[rev-vdW-DF2] Al(Me-amd)(CH3)2 adsorbed on Al/Rh-terminated RhAl(110), Me-amd: N,N'-dimethylacetamidinate: ΔZPE of adsorption = 0.06 eV, net Bader charge of the adsorbate = -0.09 e, work function shift on adsorption at 1 adsorbate per 1.01 nm² = -1.13 eV, highest harmonic vibrational frequency of the adsorbate = 3064 cm-1
[PBE0-D3(BJ)//ωB97X-D3(BJ)] TeCl3⁺ formation from gas-phase TeCl4 (e⁻ + TeCl4 → TeCl3⁺ + Cl + 2e⁻) (remark: not checked against measurements): reaction threshold energy from thermochemistry at 0 K = 10.33 eV
[PBEsol on rescaled r2SCAN geometries] hexagonal tantalum(III) nitride (TaN) (P-6m2, #187), unsupported 0.43-nm-thick nanosheet with (0001) faces, made, 3 atomic layers, both faces Ta-terminated (remark: functionals differ widely on its moments): DOS at E_F = 1.13 states/(eV atom)
[PBE0-D3(BJ)//ωB97X-D3(BJ)] gas-phase dissociative ionization e⁻ + Mo(C2Me2)(CO)4 → Mo(C2Me2)(CO)3⁺ + CO + 2 e⁻, C2Me2: 2-butyne (remark: not checked against measurements): reaction threshold energy from thermochemistry at 0 K = 8.92 eV
[r2SCAN meta-GGA] amorphous InGaZnO4, H atom (neighbours Zn at 1.97 Å (which has 4 O); nearest O at 2.06 and 2.45 Å) with the most spin in its sphere at interstitial H (charge 0; as H on metal; nearest metals Zn at 2.0 Å, Ga at 2.5 Å, Zn at 2.6 Å, Ga at 2.8 Å and Ga at 3.2 Å) (remark: a learned potential made the glass; the structure isn't a minimum in HSE06; this form is never the stable one in HSE06): s-projected atomic spin population (PAW sphere) = 0.292 electrons
[optB88-vdW//rev-vdW-DF2] adsorbed NH3 on the (321) surface of molybdenum, 1.11 nm² cell (remark: at best metastable in rev-vdW-DF2): average adsorption energy per adsorbate at a coverage of 9.0 nm⁻² (negative if bound) = -0.66 eV
[r2SCAN+rVV10//rev-vdW-DF2] CCHCHC(C)CCHO(a) → CCHCHC(C)C(a) + HCO(a) on the ruthenium (0001) surface (remark: not checked against measurements): ΔE_r (each adsorbed species calculated separately) = 0.09 eV
[r2SCAN+rVV10] bare W(110) slab, reaction Zr(NMe2)4 → C8H23N4Zr* + H* (by C-H scission; Zr(NMe2)4 = tetrakis(dimethylamido)zirconium), 1.13 nm² cell: partial charge of the reacting W atom at the transition state from Bader analysis = 0.18 e, partial charge of the reacting C atom at the transition state from Bader analysis = 0.16 e, partial charge of the reacting H atom at the transition state from Bader analysis = -0.16 e